formula	space group	case	method	remark	result
Cs2AgBiI5Br	I4mm	-	GGA-PBEsol	-	polycrystalline shear wave velocity 1.287 km s⁻¹; Debye temperature from elastic wave velocities 124.4 K
ordered Sc0.5In0.5N	No. 156	Ti(In) defect, 16.7% Ti doping	GGA-PBEsol	-	unit cell dimension a 3.584 Å; unit-cell parameter c 5.153 Å; average of the 4 shortest interatomic distances from the doping site 1.930 Å; ΔV/V (per-atom volumes) -2.757 %
PbCdF4	No. 166	-	MS2	-	theoretical widest gap in the density of states around EF 3.348 eV; theoretical highest occupied to lowest unoccupied eigenvalue gap 3.348 eV
AlB2-type titanium diboride	-	C(i)^{0} defect, 24-site supercell, μ_B at the B-rich limit	GGA-PBEsol	doubtful: it includes the strain energy of another functional's geometry	formation energy 5.90 eV
SiGe2N4(010)	No. 11	film 7.6 angstroms in thickness	PBE+D3	doubtful: it includes the strain energy of another functional's geometry	surface energy per unit area 2.35 J/m²
WTiSi2	No. 44	V(Ti)^{0} defect, calculated in a cell of 32 atoms	GGA-PBEsol	-	average DOS within approximately ±0.4 eV of the Fermi level 0.483 states/eV per atom
magnesium fluoride	-	(100)-oriented film, t ≈ 9 Å, outermost F atoms replaced with Cl	HSE06@PBE	-	conduction band minimum below the vacuum level 3.54 eV
GaBSb2(11-20)	No. 160	film 6.0 angstroms in thickness	PET-OMat-S (machine-learned potential)	-	surface energy per unit area 0.37 J/m²